Computed values

crystal	system	method	remark	standard Gibbs energy change (ΔG°, 25 °C) [kJ mol⁻¹]
aqueous conversion of [TiO(C3H2O4)(OH)2]²⁻ (distorted square pyramidal, singlet, ligand bound by 2 carboxyl O) to [Ti(C3H2O4)(OH)4]²⁻ (trigonal bipyramidal, singlet, ligand bound by 1 carboxyl O)	balanced by liquid water; ligand, in any protonation state: malonate	ωB97M-V/SMD//B3LYP-D4 with no outer waters	not checked against measurements	23.0
aqueous conversion of [Cu(NH3)(OH)(H2O)3]⁺ (square pyramidal, doublet) to [Cu(NH3)(OH)(H2O)4]⁺ (octahedral, doublet)	balanced with H2O(l)	PBE0-D3(BJ)/SMD//B3LYP-D4 with no outer waters	not checked against measurements	9.7
the aqueous conversion of [Zn(C3H6NO2)(H2O)4]⁺ (octahedral, singlet, ligand bound by 1 amine N and 1 carboxyl O) to [Zn(C3H6NO2)(H2O)5]⁺ (octahedral, singlet, ligand bound by 1 amine N)	balanced by liquid water; ligand, in any protonation state: β-alaninate	r2SCAN-D4/SMD//B3LYP-D4 with no outer waters	not checked against measurements	25.9
aqueous conversion of [Cu(HO2)(H2O)4]⁺ (square pyramidal, doublet, ligand bound by 1 O, protonated at O) to [Cu(HO2)(H2O)3]⁺ (square planar, doublet, ligand bound by 1 O, protonated at O)	balanced by liquid water; ligand, in any protonation state: peroxide	ωB97M-V/SMD//B3LYP-D4 with no outer waters	not checked against measurements	7.5
aqueous conversion of [Zr(H3SiO4)2(OH)2(H2O)3] (pentagonal bipyramidal, singlet, ligand bound by 2 O, protonated at O ×6) to [Zr(H3SiO4)2(OH)2(H2O)] (trigonal bipyramidal, singlet, ligand bound by 2 O, protonated at O ×6)	balanced by liquid water; ligand, in any protonation state: silicate	r2SCAN-D4/SMD//B3LYP-D4 with no outer waters	not checked against measurements	-1.2
the aqueous conversion of [OsO4(OH)2]²⁻ (distorted octahedral, singlet) to [OsO5]²⁻ (trigonal bipyramidal, singlet)	balanced by liquid water	PBE0-D3(BJ)/SMD//B3LYP-D4 with no outer waters	not checked against measurements	-9.3
aqueous conversion of [TiOF(OH)3]²⁻ (trigonal bipyramidal, singlet) to [TiOF(OH)3(H2O)]²⁻ (octahedral, singlet)	balanced with H2O(l)	ωB97M-V/SMD//B3LYP-D4 with 12 explicit outer waters and a learned potential's vibrations	not checked against measurements; unsure by about 10 kJ/mol	19.0
the aqueous conversion of [In(CHN4)(H2O)5]²⁺ (octahedral, singlet, ligand bound by 1 ring N) to [In(CH2N4)(OH)(H2O)4]²⁺ (octahedral, singlet, ligand bound by 1 ring N, protonated at ring N)	balanced by liquid water; ligand, in any protonation state: tetrazolate	ωB97M-V/SMD//B3LYP-D4 with no outer waters	not checked against measurements	7.2
aqueous conversion of [La(C5H7O2)(H2O)7]²⁺ (tricapped trigonal prismatic, singlet, ligand bound by 2 carbonyl O) to [La(C5H7O2)(H2O)5]²⁺ (capped octahedral, singlet, ligand bound by 2 carbonyl O)	balanced by liquid water; ligand, in any protonation state: acetylacetonate	ωB97M-V/SMD//B3LYP-D4 with no outer waters	not checked against measurements	9.4
aqueous conversion of [Al(C4H4O4)(H2O)5]⁺ (octahedral, singlet, ligand bound by 1 carboxyl O) to [Al(C4H4O4)(H2O)4]⁺ (octahedral, singlet, ligand bound by 2 carboxyl O)	balanced by liquid water; ligand, in any protonation state: succinate	PBE0-D3(BJ)/SMD//B3LYP-D4 with no outer waters	not checked against measurements	8.4
the aqueous conversion of [Fe(OH)3(H2O)]⁻ (distorted tetrahedral, quintet) to [Fe(OH)3]⁻ (trigonal planar, quintet)	balanced by liquid water	r2SCAN-D4/SMD//B3LYP-D4 with no outer waters	not checked against measurements	-29.2
the aqueous conversion of [Mn(NH2OH)(H2O)5]²⁺ (octahedral, sextet, ligand bound by 1 O on N, protonated at amine N) to [Mn(NH2OH)(H2O)6]²⁺ (capped trigonal prismatic, sextet, ligand bound by 1 amine N, protonated at O on N)	balanced by liquid water; ligand, in any protonation state: hydroxylamine	LC-ωPBE-D3(BJ)/SMD//B3LYP-D4 with no outer waters	not checked against measurements	19.4
the aqueous conversion of [SnCl3(OH)2(H2O)]⁻ (octahedral, singlet) to [SnCl3(OH)2]⁻ (trigonal bipyramidal, singlet)	balanced by liquid water	ωB97M-V/SMD//B3LYP-D4 with no outer waters	not checked against measurements	3.3
aqueous conversion of [CoF(OH)(H2O)4] (octahedral, quartet) to [CoF(OH)(H2O)2] (tetrahedral, quartet)	balanced with H2O(l)	LC-ωPBE-D3(BJ)/SMD//B3LYP-D4 with no outer waters	not checked against measurements	-17.0
aqueous conversion of [Zn(C2H7NO)2(H2O)2]²⁺ (octahedral, singlet, ligand bound by 2 alcohol OH and 2 amine N, protonated at coordinated alcohol O ×2) to [Zn(C2H7NO)2(H2O)]²⁺ (trigonal bipyramidal, singlet, ligand bound by 2 alcohol OH and 2 amine N, protonated at coordinated alcohol O ×2)	balanced by liquid water; ligand, in any protonation state: ethanolamine	PBE0-D3(BJ)/SMD//B3LYP-D4 with no outer waters	not checked against measurements	-1.3
the aqueous conversion of [Cu(CH3O3S)(H2O)5]⁺ (octahedral, doublet, ligand bound by 1 sulfuryl O) to [Cu(CH3O3S)(H2O)3]⁺ (square planar, doublet, ligand bound by 1 sulfuryl O)	balanced by liquid water; ligand, in any protonation state: methanesulfonate	LC-ωPBE-D3(BJ)/SMD//B3LYP-D4 with no outer waters	not checked against measurements	9.7